DFT results

Formula  Space group  Method  Result
KLiSnS2  C2/m, #12  r2SCAN+rVV10  nearest-neighbour Li–S distance 2.36 angstrom; nearest-neighbour Sn–S distance 2.51 angstrom; nearest-neighbour K–S distance 3.13 angstrom
Sc2S  Pnma  r²SCAN  nearest-neighbour Sc–S distance 2.59 angstrom
MgRhAg  P3m1, #156  r²SCAN  nearest-neighbour Mg–Rh distance 2.67 angstrom; nearest-neighbour Mg–Ag distance 2.73 angstrom; nearest-neighbour Rh–Ag distance 2.73 angstrom
CaTaRh2  P4/mmm, #123  r²SCAN  nearest-neighbour Ta–Rh distance 2.67 angstrom; nearest-neighbour Ca–Rh distance 3.14 angstrom
Y3Ga2Al7  Cmmm, #65  r²SCAN  closest Al–Al contact distance 2.45 angstrom; nearest-neighbour Ga–Al distance 2.46 angstrom; nearest-neighbour Y–Al distance 2.95 angstrom; nearest-neighbour Y–Ga distance 3.18 angstrom
C4H2KN5O6  P2_1/c, #14  r2SCAN+rVV10  nearest-neighbour N–H distance 1.03 angstrom; nearest-neighbour C–H distance 1.08 angstrom; nearest-neighbour O–N distance 1.23 angstrom; closest N–N contact distance 1.32 angstrom; nearest-neighbour C–N distance 1.33 angstrom; closest C–C contact distance 1.39 angstrom
BaMgAg2  Pmmn, #59  r²SCAN  nearest-neighbour Mg–Ag distance 2.82 angstrom; nearest-neighbour Ba–Ag distance 3.37 angstrom
CoZnSb6  C2/m, #12  r2SCAN+rVV10  nearest-neighbour Co–Sb distance 2.52 angstrom; nearest-neighbour Zn–Sb distance 2.69 angstrom